DFT results

An inhibitor layer of butyltrihydroxysilane (bound by Si(nBu)(OH)3 → SiC4H11O3* + ½ H2) on clean Mo(110) (1.54 nm² supercell, coverage of 0.7 molecules/nm²) was studied in r²SCAN+rVV10, where its mean length of the O-Mo bonds to the surface equals 2.26 Å, its mean Bader charge of a molecule's largest adsorbed fragment equals -0.76 e and its change in the cell's dipole moment from the uninhibited surface (positive if its positive end points outward) equals 0.57 e Å.